Relaxed structures from a DFT study of Al on Ir's site at the 1/2⟨110⟩ 60° dislocation in Ir (Fm-3m)

They can include metastable forms and reference structures, such as a clean host or a free molecule. Learned potentials proposed many of the starting structures, and made any amorphous part.

The defect in the dipole's cell (AlIr629), relaxed in PBEsol with the first 420 atoms held:
630
Lattice="41.2196 0 -0.6772 1.2199 26.5685 0.7014 0 0 8.1259" pbc="T T T"
Ir 24.336 1.26 -0.314
Ir 35.643 3.057 -0.193
Ir 30.854 3.17 -0.224
Ir 26.027 3.374 -0.24
Ir 32.51 5.323 -0.163
Ir 27.737 5.492 -0.171
Ir 22.82 5.698 -0.175
Ir 40.429 3.069 -0.131
Ir 37.247 5.254 -0.142
Ir 34.148 7.5 -0.118
Ir 38.822 7.468 -0.115
Ir 29.502 7.641 -0.119
Ir 24.94 7.872 -0.109
Ir 20.484 8.04 -0.073
Ir 26.536 10.019 -0.053
Ir 16.011 7.983 0.024
Ir 21.998 10.23 -0.01
Ir 23.564 12.403 0.025
Ir 17.475 10.246 0.074
Ir 19.005 12.484 0.07
Ir 15.953 14.682 0.139
Ir 20.551 14.695 0.09
Ir 22.118 16.889 0.12
Ir 12.946 10.178 0.213
Ir 14.444 12.432 0.158
Ir 11.351 14.57 0.23
Ir 23.715 19.074 0.159
Ir 11.497 7.925 0.259
Ir 9.859 12.287 0.304
Ir 23.893 25.694 0.313
Ir 8.376 9.992 0.387
Ir 5.27 12.09 0.448
Ir 6.76 14.384 0.36
Ir 2.274 7.549 0.544
Ir 6.922 7.704 0.468
Ir 3.773 9.811 0.503
Ir 2.463 0.949 0.604
Ir 3.997 3.19 0.607
Ir 0.762 5.301 0.563
Ir 5.506 5.436 0.586
Ir 7.292 1.122 0.678
Ir 8.803 3.365 0.669
Ir 10.305 5.602 0.677
Ir 12.145 1.304 0.775
Ir 17.028 1.386 0.948
Ir 13.699 3.519 0.879
Ir 21.9 1.357 1.022
Ir 18.641 3.585 1.041
Ir 26.766 1.15 1.052
Ir 33.252 3.097 1.143
Ir 28.447 3.265 1.122
Ir 23.597 3.489 1.104
Ir 15.245 5.711 1.092
Ir 38.034 3.048 1.187
Ir 34.88 5.274 1.2
Ir 39.614 5.263 1.228
Ir 30.131 5.398 1.186
Ir 25.317 5.599 1.183
Ir 20.22 5.746 1.175
Ir 36.484 7.469 1.239
Ir 41.159 7.496 1.235
Ir 31.819 7.558 1.235
Ir 27.206 7.746 1.238
Ir 18.258 8.008 1.315
Ir 22.705 7.995 1.259
Ir 24.265 10.141 1.319
Ir 19.733 10.259 1.379
Ir 25.842 12.299 1.363
Ir 21.284 12.469 1.398
Ir 22.851 14.649 1.43
Ir 5.482 23.209 1.39
Ir 6.988 25.452 1.382
Ir 13.752 7.978 1.495
Ir 15.216 10.219 1.49
Ir 16.726 12.467 1.462
Ir 13.652 14.636 1.533
Ir 18.251 14.704 1.465
Ir 15.171 16.891 1.512
Ir 19.802 16.921 1.481
Ir 12.038 19.034 1.535
Ir 16.707 19.131 1.51
Ir 21.382 19.122 1.511
Ir 8.789 21.141 1.481
Ir 13.537 21.285 1.504
Ir 18.272 21.353 1.531
Ir 10.291 23.387 1.456
Ir 15.081 23.522 1.514
Ir 11.82 25.629 1.454
Ir 12.154 12.372 1.579
Ir 9.054 14.484 1.645
Ir 10.546 16.768 1.584
Ir 7.398 18.868 1.626
Ir 23.007 21.306 1.554
Ir 24.653 23.467 1.613
Ir 19.867 23.557 1.579
Ir 16.652 25.742 1.564
Ir 21.483 25.749 1.647
Ir 9.222 7.81 1.74
Ir 10.664 10.097 1.656
Ir 7.565 12.187 1.735
Ir 5.95 16.577 1.71
Ir 26.309 25.604 1.682
Ir 6.079 9.893 1.807
Ir 4.466 14.286 1.794
Ir 0.049 0.886 1.904
Ir 1.602 3.119 1.934
Ir 3.131 5.362 1.928
Ir 4.603 7.618 1.871
Ir 1.461 9.747 1.895
Ir 2.972 12.011 1.86
Ir 4.875 1.031 1.997
Ir 6.399 3.274 1.99
Ir 7.892 5.521 1.958
Ir 9.719 1.218 2.072
Ir 11.224 3.461 2.081
Ir 14.583 1.353 2.225
Ir 19.468 1.397 2.347
Ir 16.165 3.555 2.34
Ir 12.782 5.647 2.277
Ir 24.336 1.26 2.395
Ir 21.138 3.581 2.435
Ir 35.643 3.057 2.515
Ir 30.854 3.17 2.485
Ir 26.027 3.374 2.469
Ir 32.51 5.323 2.546
Ir 27.737 5.492 2.538
Ir 17.706 5.741 2.507
Ir 22.82 5.698 2.534
Ir 40.429 3.069 2.577
Ir 37.247 5.254 2.567
Ir 34.148 7.5 2.59
Ir 38.822 7.468 2.594
Ir 29.502 7.641 2.589
Ir 24.94 7.872 2.6
Ir 20.484 8.04 2.636
Ir 16.011 7.983 2.732
Ir 26.536 10.019 2.656
Ir 21.998 10.23 2.698
Ir 23.564 12.403 2.733
Ir 4.559 25.355 2.693
Ir 17.475 10.246 2.783
Ir 19.005 12.484 2.778
Ir 15.953 14.682 2.848
Ir 20.551 14.695 2.799
Ir 17.486 16.921 2.847
Ir 22.118 16.889 2.828
Ir 6.395 21.055 2.807
Ir 11.166 21.22 2.848
Ir 7.888 23.301 2.78
Ir 12.688 23.464 2.837
Ir 9.407 25.544 2.772
Ir 12.946 10.178 2.922
Ir 14.444 12.432 2.867
Ir 11.351 14.57 2.938
Ir 12.857 16.839 2.896
Ir 9.711 18.96 2.923
Ir 14.371 19.093 2.871
Ir 19.045 19.142 2.863
Ir 23.715 19.074 2.867
Ir 15.905 21.333 2.87
Ir 20.639 21.343 2.898
Ir 17.475 23.554 2.904
Ir 14.233 25.7 2.857
Ir 11.497 7.925 2.968
Ir 9.859 12.287 3.013
Ir 8.244 16.68 2.993
Ir 22.258 23.529 2.953
Ir 23.893 25.694 3.022
Ir 19.07 25.762 2.969
Ir 8.376 9.992 3.096
Ir 6.76 14.384 3.069
Ir 5.106 18.754 3.079
Ir 6.922 7.704 3.177
Ir 3.773 9.811 3.212
Ir 5.27 12.09 3.156
Ir 2.463 0.949 3.312
Ir 3.997 3.19 3.316
Ir 0.762 5.301 3.272
Ir 5.506 5.436 3.295
Ir 2.274 7.549 3.253
Ir 7.292 1.122 3.386
Ir 8.803 3.365 3.377
Ir 10.305 5.602 3.386
Ir 12.145 1.304 3.484
Ir 13.699 3.519 3.587
Ir 17.028 1.386 3.657
Ir 21.9 1.357 3.731
Ir 18.641 3.585 3.749
Ir 26.766 1.15 3.761
Ir 28.447 3.265 3.831
Ir 23.597 3.489 3.813
Ir 15.245 5.711 3.801
Ir 38.034 3.048 3.895
Ir 33.252 3.097 3.852
Ir 34.88 5.274 3.908
Ir 39.614 5.263 3.937
Ir 30.131 5.398 3.894
Ir 25.317 5.599 3.892
Ir 20.22 5.746 3.883
Ir 36.484 7.469 3.947
Ir 41.159 7.496 3.944
Ir 31.819 7.558 3.943
Ir 27.206 7.746 3.947
Ir 18.258 8.008 4.023
Ir 22.705 7.995 3.968
Ir 24.265 10.141 4.028
Ir 19.733 10.259 4.088
Ir 25.842 12.299 4.071
Ir 21.284 12.469 4.106
Ir 22.851 14.649 4.139
Ir 5.482 23.209 4.098
Ir 6.988 25.452 4.091
Ir 13.752 7.978 4.203
Ir 15.216 10.219 4.199
Ir 16.726 12.467 4.17
Ir 13.652 14.636 4.241
Ir 18.251 14.704 4.174
Ir 15.171 16.891 4.221
Ir 19.802 16.921 4.19
Ir 12.038 19.034 4.244
Ir 16.707 19.132 4.218
Ir 21.382 19.122 4.219
Ir 8.789 21.141 4.19
Ir 13.537 21.285 4.213
Ir 18.272 21.353 4.239
Ir 10.291 23.387 4.164
Ir 15.081 23.522 4.222
Ir 11.82 25.629 4.163
Ir 12.154 12.372 4.288
Ir 10.546 16.768 4.292
Ir 7.398 18.868 4.335
Ir 23.007 21.306 4.263
Ir 24.653 23.467 4.322
Ir 19.867 23.557 4.287
Ir 16.652 25.742 4.273
Ir 9.222 7.81 4.449
Ir 10.664 10.097 4.365
Ir 7.565 12.187 4.444
Ir 9.054 14.484 4.353
Ir 5.95 16.577 4.419
Ir 26.309 25.604 4.39
Ir 21.483 25.749 4.355
Ir 6.079 9.893 4.516
Ir 4.466 14.286 4.503
Ir 0.049 0.886 4.613
Ir 1.602 3.119 4.642
Ir 3.131 5.362 4.637
Ir 4.603 7.618 4.579
Ir 1.461 9.747 4.604
Ir 2.972 12.011 4.569
Ir 4.875 1.031 4.705
Ir 6.399 3.274 4.699
Ir 7.892 5.521 4.667
Ir 9.719 1.218 4.78
Ir 11.224 3.461 4.79
Ir 14.583 1.353 4.933
Ir 16.165 3.555 5.048
Ir 12.782 5.647 4.985
Ir 24.336 1.26 5.103
Ir 19.468 1.397 5.056
Ir 21.138 3.581 5.144
Ir 35.643 3.057 5.224
Ir 30.854 3.17 5.194
Ir 26.027 3.374 5.178
Ir 27.737 5.492 5.246
Ir 17.706 5.741 5.216
Ir 22.82 5.698 5.243
Ir 40.429 3.069 5.286
Ir 32.51 5.323 5.254
Ir 37.247 5.254 5.275
Ir 34.148 7.5 5.299
Ir 38.822 7.468 5.302
Ir 29.502 7.641 5.298
Ir 24.94 7.872 5.308
Ir 20.484 8.04 5.344
Ir 16.011 7.983 5.441
Ir 26.536 10.019 5.365
Ir 21.998 10.23 5.407
Ir 23.564 12.403 5.442
Ir 4.559 25.355 5.402
Ir 17.475 10.246 5.492
Ir 19.005 12.484 5.487
Ir 20.551 14.695 5.508
Ir 22.118 16.889 5.537
Ir 6.395 21.055 5.516
Ir 7.888 23.301 5.489
Ir 12.688 23.464 5.546
Ir 9.407 25.544 5.481
Ir 12.946 10.178 5.63
Ir 14.444 12.432 5.576
Ir 11.351 14.57 5.647
Ir 15.953 14.682 5.556
Ir 12.857 16.839 5.605
Ir 17.486 16.921 5.556
Ir 9.711 18.96 5.631
Ir 14.371 19.093 5.58
Ir 19.045 19.142 5.572
Ir 23.715 19.074 5.576
Ir 11.166 21.22 5.557
Ir 15.905 21.333 5.579
Ir 20.639 21.343 5.607
Ir 17.475 23.554 5.613
Ir 14.233 25.7 5.565
Ir 11.497 7.925 5.676
Ir 9.859 12.287 5.722
Ir 8.244 16.68 5.702
Ir 22.258 23.529 5.662
Ir 23.893 25.694 5.73
Ir 19.07 25.762 5.678
Ir 8.376 9.992 5.804
Ir 6.76 14.384 5.778
Ir 5.106 18.754 5.788
Ir 6.922 7.704 5.885
Ir 3.773 9.811 5.921
Ir 5.27 12.09 5.865
Ir 2.463 0.949 6.021
Ir 3.997 3.19 6.024
Ir 0.762 5.301 5.981
Ir 5.506 5.436 6.003
Ir 2.274 7.549 5.961
Ir 7.292 1.122 6.095
Ir 8.803 3.365 6.086
Ir 10.305 5.602 6.094
Ir 12.145 1.304 6.192
Ir 13.699 3.519 6.296
Ir 17.028 1.386 6.366
Ir 21.9 1.357 6.439
Ir 26.766 1.15 6.47
Ir 28.447 3.265 6.539
Ir 23.597 3.489 6.521
Ir 18.641 3.585 6.458
Ir 15.245 5.711 6.509
Ir 38.034 3.048 6.604
Ir 33.252 3.097 6.561
Ir 34.88 5.274 6.617
Ir 39.614 5.263 6.645
Ir 30.131 5.398 6.603
Ir 25.317 5.599 6.6
Ir 20.22 5.746 6.592
Ir 36.484 7.469 6.656
Ir 41.159 7.496 6.652
Ir 31.819 7.558 6.652
Ir 27.206 7.746 6.655
Ir 18.258 8.008 6.732
Ir 22.705 7.995 6.677
Ir 24.265 10.141 6.737
Ir 19.733 10.259 6.796
Ir 25.842 12.299 6.78
Ir 21.284 12.469 6.815
Ir 22.851 14.649 6.848
Ir 5.482 23.209 6.807
Ir 6.988 25.452 6.799
Ir 13.752 7.978 6.912
Ir 15.216 10.219 6.908
Ir 16.726 12.467 6.879
Ir 18.251 14.704 6.882
Ir 15.171 16.891 6.929
Ir 19.802 16.921 6.899
Ir 16.707 19.132 6.927
Ir 21.382 19.122 6.928
Ir 8.789 21.141 6.899
Ir 13.537 21.285 6.922
Ir 18.272 21.353 6.948
Ir 10.291 23.387 6.873
Ir 15.081 23.522 6.931
Ir 11.82 25.629 6.871
Ir 12.154 12.372 6.997
Ir 13.652 14.636 6.95
Ir 10.546 16.768 7.001
Ir 7.398 18.868 7.043
Ir 12.038 19.034 6.952
Ir 23.007 21.306 6.971
Ir 24.653 23.467 7.03
Ir 19.867 23.557 6.996
Ir 16.652 25.742 6.982
Ir 10.664 10.097 7.074
Ir 9.054 14.484 7.062
Ir 5.95 16.577 7.128
Ir 26.309 25.604 7.099
Ir 21.483 25.749 7.064
Ir 9.222 7.81 7.158
Ir 6.079 9.893 7.224
Ir 7.565 12.187 7.153
Ir 4.466 14.286 7.211
Ir 0.049 0.886 7.322
Ir 3.131 5.362 7.346
Ir 4.603 7.618 7.288
Ir 1.461 9.747 7.313
Ir 2.972 12.011 7.277
Ir 4.875 1.031 7.414
Ir 1.602 3.119 7.351
Ir 6.399 3.274 7.407
Ir 7.892 5.521 7.376
Ir 9.719 1.218 7.489
Ir 11.224 3.461 7.498
Ir 14.583 1.353 7.642
Ir 12.782 5.647 7.694
Ir 19.468 1.397 7.765
Ir 16.165 3.555 7.757
Ir 21.138 3.581 7.852
Ir 17.706 5.741 7.925
Ir 4.559 25.355 8.11
Ir 6.395 21.055 8.225
Ir 7.888 23.301 8.198
Ir 9.407 25.544 8.19
Ir 12.857 16.839 8.313
Ir 17.486 16.921 8.265
Ir 9.711 18.96 8.34
Ir 14.371 19.093 8.289
Ir 19.045 19.142 8.28
Ir 11.166 21.22 8.266
Ir 15.905 21.333 8.287
Ir 20.639 21.343 8.316
Ir 12.688 23.464 8.254
Ir 17.475 23.554 8.321
Ir 14.233 25.7 8.274
Ir 8.244 16.68 8.411
Ir 22.258 23.529 8.371
Ir 19.07 25.762 8.387
Ir 5.106 18.754 8.497
Ir 34.02 0.872 -0.26
Ir 29.191 1.039 -0.292
Ir 38.847 0.854 -0.191
Ir 35.734 9.693 -0.085
Ir 40.365 9.703 -0.112
Ir 31.113 9.808 -0.073
Ir 37.292 11.899 -0.063
Ir 38.819 14.139 -0.053
Ir 40.332 16.383 -0.076
Ir 41.798 18.629 -0.052
Ir 32.692 11.978 -0.035
Ir 28.119 12.184 -0.007
Ir 34.265 14.156 0.002
Ir 29.709 14.354 0.035
Ir 35.817 16.355 0.026
Ir 25.146 14.571 0.064
Ir 31.296 16.517 0.084
Ir 26.729 16.741 0.108
Ir 37.248 18.616 0.124
Ir 32.924 18.654 0.15
Ir 28.344 18.902 0.161
Ir 35.232 20.832 0.218
Ir 30.182 21.046 0.213
Ir 25.384 21.24 0.206
Ir 40.24 20.882 0.267
Ir 36.829 23.017 0.343
Ir 31.907 23.155 0.288
Ir 27.058 23.378 0.269
Ir 28.734 25.496 0.339
Ir 3.661 16.478 0.444
Ir 38.464 25.213 0.428
Ir 33.599 25.275 0.371
Ir 2.17 14.212 0.515
Ir 41.782 23.074 0.466
Ir 0.67 11.954 0.552
Ir 36.431 0.847 1.12
Ir 31.611 0.94 1.076
Ir 33.42 9.736 1.275
Ir 38.051 9.68 1.259
Ir 28.819 9.907 1.289
Ir 34.99 11.927 1.308
Ir 39.59 11.916 1.264
Ir 30.403 12.08 1.334
Ir 36.543 14.124 1.332
Ir 41.101 14.163 1.253
Ir 38.064 16.372 1.333
Ir 3.972 20.984 1.345
Ir 2.133 25.278 1.272
Ir 31.98 14.224 1.373
Ir 27.431 14.468 1.405
Ir 33.558 16.381 1.41
Ir 39.525 18.629 1.399
Ir 29.021 16.634 1.45
Ir 24.428 16.829 1.468
Al 35.067 18.61 1.494
Ir 30.644 18.787 1.504
Ir 26.039 19 1.513
Ir 32.648 20.927 1.57
Ir 37.777 20.871 1.589
Ir 27.773 21.152 1.565
Ir 29.473 23.273 1.631
Ir 34.36 23.028 1.662
Ir 39.327 23.044 1.742
Ir 36.028 25.218 1.747
Ir 31.163 25.383 1.704
Ir 40.913 25.243 1.847
Ir 1.381 16.411 1.885
Ir 2.834 18.654 1.854
Ir 34.02 0.873 2.449
Ir 29.192 1.04 2.416
Ir 1.479 20.937 2.426
Ir 38.851 0.856 2.519
Ir 35.734 9.693 2.622
Ir 40.366 9.703 2.598
Ir 31.113 9.808 2.636
Ir 37.292 11.897 2.64
Ir 40.331 16.384 2.631
Ir 41.799 18.626 2.647
Ir 32.691 11.977 2.677
Ir 28.118 12.182 2.701
Ir 38.819 14.139 2.652
Ir 34.265 14.159 2.709
Ir 29.709 14.353 2.745
Ir 35.81 16.362 2.725
Ir 3.047 23.115 2.667
Ir 25.145 14.571 2.772
Ir 31.294 16.513 2.788
Ir 26.729 16.741 2.815
Ir 32.897 18.643 2.846
Ir 37.258 18.607 2.786
Ir 28.345 18.902 2.861
Ir 30.183 21.046 2.919
Ir 25.383 21.24 2.915
Ir 35.279 20.87 2.95
Ir 40.244 20.884 2.981
Ir 36.853 23.027 3.049
Ir 31.906 23.153 2.993
Ir 27.058 23.378 2.978
Ir 28.734 25.497 3.048
Ir 38.471 25.22 3.136
Ir 33.599 25.276 3.074
Ir 2.171 14.212 3.224
Ir 3.662 16.478 3.154
Ir 41.783 23.074 3.177
Ir 0.67 11.954 3.261
Ir 36.432 0.847 3.83
Ir 31.611 0.939 3.786
Ir 33.42 9.735 3.984
Ir 38.05 9.685 3.969
Ir 28.818 9.905 3.998
Ir 34.99 11.918 4.015
Ir 39.589 11.917 3.972
Ir 30.4 12.072 4.043
Ir 36.546 14.116 4.039
Ir 41.101 14.164 3.96
Ir 38.072 16.366 4.042
Ir 2.133 25.278 3.981
Ir 31.985 14.236 4.08
Ir 27.431 14.466 4.114
Ir 33.558 16.402 4.118
Ir 39.54 18.619 4.093
Ir 3.971 20.984 4.054
Ir 29.015 16.63 4.158
Ir 24.429 16.828 4.177
Ir 35.075 18.56 4.226
Ir 30.619 18.783 4.211
Ir 26.045 19.001 4.224
Ir 32.641 20.938 4.279
Ir 37.774 20.863 4.298
Ir 27.772 21.151 4.273
Ir 29.473 23.273 4.34
Ir 34.344 23.047 4.371
Ir 31.162 25.385 4.413
Ir 39.317 23.045 4.45
Ir 36.03 25.219 4.455
Ir 1.381 16.412 4.592
Ir 2.832 18.653 4.564
Ir 40.91 25.241 4.556
Ir 29.191 1.039 5.126
Ir 1.477 20.934 5.135
Ir 34.019 0.874 5.157
Ir 38.849 0.855 5.227
Ir 35.735 9.69 5.331
Ir 40.366 9.705 5.306
Ir 31.113 9.808 5.344
Ir 40.334 16.378 5.339
Ir 37.288 11.914 5.351
Ir 32.692 11.981 5.384
Ir 28.117 12.182 5.41
Ir 38.823 14.139 5.361
Ir 34.265 14.151 5.418
Ir 35.826 16.334 5.441
Ir 41.777 18.631 5.369
Ir 3.044 23.114 5.375
Ir 29.71 14.351 5.454
Ir 25.146 14.571 5.481
Ir 31.288 16.511 5.5
Ir 26.729 16.743 5.525
Ir 37.306 18.582 5.505
Ir 32.855 18.652 5.557
Ir 28.365 18.903 5.576
Ir 35.214 20.865 5.647
Ir 30.185 21.049 5.628
Ir 25.383 21.24 5.624
Ir 40.231 20.886 5.688
Ir 31.897 23.157 5.703
Ir 27.058 23.379 5.687
Ir 36.831 23.018 5.759
Ir 38.464 25.215 5.846
Ir 33.602 25.267 5.785
Ir 28.733 25.497 5.756
Ir 2.17 14.212 5.933
Ir 3.661 16.477 5.862
Ir 41.783 23.072 5.886
Ir 0.67 11.954 5.97
Ir 36.431 0.847 6.538
Ir 31.61 0.94 6.493
Ir 33.42 9.735 6.693
Ir 38.05 9.685 6.675
Ir 28.818 9.905 6.707
Ir 34.991 11.917 6.725
Ir 39.589 11.917 6.681
Ir 36.546 14.112 6.745
Ir 41.101 14.163 6.672
Ir 2.132 25.278 6.69
Ir 30.399 12.071 6.75
Ir 31.984 14.236 6.793
Ir 27.431 14.467 6.823
Ir 33.556 16.398 6.833
Ir 38.077 16.362 6.753
Ir 35.086 18.531 6.835
Ir 39.538 18.624 6.821
Ir 3.972 20.984 6.762
Ir 29.015 16.63 6.87
Ir 24.429 16.828 6.885
Ir 30.626 18.787 6.933
Ir 26.043 19.001 6.929
Ir 32.632 20.936 6.981
Ir 37.767 20.861 7.003
Ir 27.774 21.151 6.982
Ir 29.475 23.273 7.049
Ir 34.345 23.045 7.085
Ir 31.163 25.384 7.121
Ir 39.316 23.042 7.157
Ir 36.029 25.217 7.164
Ir 1.381 16.413 7.301
Ir 2.832 18.654 7.266
Ir 40.909 25.241 7.264
Ir 1.485 20.937 7.845
Ir 3.048 23.115 8.084
